Simulation summary

Np3O8 (Pm) | r2SCAN | formation energy from the elements -3.13 eV/atom